First-principles data

compound & symmetry & case & measured & method & remark & result \\
\hline
V$_{3}$Ru intermetallic & Pm$\bar{3}$n & - & - & WC & - & theoretical energy gap 0.00 eV \\
Al2CF2 & P-3m1 & - & - & DFT-PBEsol & - & formation energy from the elements -1.72 eV/atom \\
rubidium iridium sulfide RbIrS$_{2}$ & R3m & - & - & DFT-PBEsol & - & electron effective mass 0.42 m_e \\
Na2CdPb & F-43m & - & - & DFT-PBEsol & - & DOS within ~0.2 eV of E$_{F}$ 0.184 states/eV per atom; average Fermi velocity 7.397 10⁵ m/s; Voigt–Reuss–Hill shear modulus 13.90 GPa; isotropic Young's modulus in the Voigt–Reuss–Hill (VRH) scheme 35.76 GPa; C11 36.71 GPa; C12 23.54 GPa \\
aluminum thiophosphate & I$\bar{4}$ & - & - & PET-OMAD-S (machine-learned potential) & without LO-TO splitting & highest-frequency Γ mode without LO–TO splitting 539 1/cm \\
thallium vanadium fluoride TlVF$_{6}$ & R$\bar{3}$m & - & - & DFT-PBEsol & - & hole effective mass m$_{h}$* harmonically averaged over directions 1.190 m_e; Voigt–Reuss–Hill shear modulus 7.12 GPa; isotropic Young's modulus in the Voigt–Reuss–Hill (VRH) scheme 18.88 GPa; C11 31.40 GPa; C12 14.86 GPa \\
silver metaphosphate & C2/m & - & - & DFT-PBEsol & doubtful & hole effective mass m$_{h}$* harmonically averaged over directions 1.109 m_e \\
barium zinc cadmium antimonide Ba$_{3}$ZnCdSb$_{4}$ & Cm & - & - & LDA+U & - & formation energy referenced to the C2/m phases of Ba$_{3}$Zn$_{2}$Sb$_{4}$ and Ba$_{3}$Cd$_{2}$Sb$_{4}$ 6.152 meV per atom \\
L12 MnNi3 & Pm-3m & - & saturation moment per atom 1.1 μB (Cu3Au(L1_2) type, ordered, extrapolated to 0 K, highest reported value) & optB88-vdW & - & net magnetic moment μ 1.18 μB per atom \\
Mo2GeN & P63/mmc & - & - & HSE03+SOC & - & theoretical energy gap 0.00 eV \\
hafnium titanium nitride Hf$_{2}$TiN & Cmmm & - & - & MACE-MPA-0 (machine-learned potential) & - & mean atomic volume 16.2 Å³ per atom \\
Ba$_{5}$RaAs$_{3}$I$_{3}$ & Cm & - & - & DFT-HSE06 & - & max. Γ phonon freq. (computed cell) 135.6 1/cm; formation energy referenced to the R$\bar{3}$m phases of Ra$_{2}$AsI and Ba$_{2}$AsI 1.532 meV per atom \\
Sr$_{3}$SeTe$_{2}$ & P$\bar{3}$m1 & - & - & DFT-r2SCAN & - & hole effective mass m$_{h}$* harmonically averaged over directions 0.425 m_e \\
ordered Ge$_{0.75}$Si$_{0.25}$ & P$\bar{4}$m2 & -1.5% [001] uniaxial strain & - & DFT-r2SCAN & - & mean atomic volume 21.9 Å³ per atom \\
ordered Ti$_{3}$ZnAl$_{1.5}$In$_{0.5}$ & I4mm & - & - & SevenNet-l3i5 (machine-learned potential) & - & Voigt–Reuss–Hill shear modulus 42.41 GPa; isotropic Young's modulus in the Voigt–Reuss–Hill (VRH) scheme 113.8 GPa; max. Γ phonon freq. (computed cell) 318.4 1/cm; formation energy referenced to the P4/mmm phases of Ti$_{3}$ZnAl$_{2}$ and Ti$_{3}$ZnIn$_{2}$ -3.121 meV per atom; ν (Hill average) 0.341; longitudinal acoustic velocity (polycrystalline average) 5.811 km s⁻¹ \\
RbGaC$_{2}$O$_{6}$ & R$\bar{3}$ & at the lattice parameters of RbAlC$_{2}$O$_{6}$ & - & mBEEF & - & theoretical lowest direct band-gap energy E$_{dir}$ 5.170 eV \\
lithium silver bromide LiAg$_{4}$Br$_{5}$ & I4/m & - & - & vdW-DF-cx & - & hole effective mass m$_{h}$* harmonically averaged over directions 0.906 m_e \\
ordered InSb$_{0.75}$P$_{0.25}$ & Cm & - & - & DFT (LDA) & - & formation energy from the elements -0.09 eV/atom \\
HfAl$_{2}$ intermetallic & P6/mmm & - & - & OFR2 & - & DOS within ~0.4 eV of E$_{F}$ 0.507 states/eV per atom \\
Mg$_{3}$ZrAg$_{4}$ intermetallic & P4/mmm & - & - & DFT-r2SCAN & - & formation energy from the elements -0.13 eV/atom \\
Sn$_{3}$SSe$_{2}$ & C2/c & - & - & PET-OMat-S (machine-learned potential) & - & wavenumber of the lowest-lying optical phonon at the Brillouin zone centre (negative if imaginary) -50.72 1/cm \\
scandium zirconium nitride ScZrN & P$\bar{6}$m2 & biaxially strained by -0.75% in the (11$\bar{2}$0) plane & - & HSEsol & - & theoretical energy gap 0.00 eV \\
ordered Cd$_{0.25}$Zn$_{0.75}$O & P$\bar{4}$3m & - & - & PET-OMAD-S (machine-learned potential) & - & wavenumber of the lowest-lying optical phonon at the Brillouin zone centre (negative if imaginary) 96.94 1/cm; orientation-averaged phonon thermal conductivity at 300 K 16.41 W m-1 K-1; lattice thermal conductivity (κ$_{xx}$ + κ$_{yy}$ + κ$_{zz}$)/3 at 300 K with one isotope per element 17.54 W m-1 K-1 \\
SrMgCdAs2O8 & R3 & - & - & r2SCAN+D3(BJ) & - & electron effective mass 0.36 m_e \\